Calculated properties

tetragonal HgInAlSe4 in #82 by HSE06+D3 -> calculated bandgap 1.9 eV
triclinic K3V5O14 in #2 by DFT-HSE06 -> calculated bandgap 3.7 eV
Rb2WO3(TeO3) in P-43m by DFT-r2SCAN -> calculated bandgap 3.7 eV
tetragonal ordered Ga0.25Al0.75As in #115 by DFT-HSE06 -> calculated bandgap 2.1 eV; vs lab value: Ga0.25Al0.75As (alloy, F-43m): band gap = 2.0 eV (300 K, indirect, Schottky barrier photoresponse)